First-principles data

[r2SCAN] InCd3 in Pm-3m: unit-cell parameter a = 4.493 Å, density = 8.276 g cm⁻³, mean nearest-neighbour (NN) spacing = 3.177 Å, shortest Cd nearest-neighbour distance = 3.177 Å, longest center-to-vertex distance in the Cd coordination polyhedron = 3.177 Å
[HSE06] NiMg2CaSe4 in Fmmm: density = 4.566 g cm⁻³, mean nearest-neighbour (NN) spacing = 2.630 Å, unit-cell parameter a = 7.894 Å, b = 7.891 Å, c-axis length = 10.82 Å, average distance from the Ni site to its 6 nearest neighbors = 2.686 Å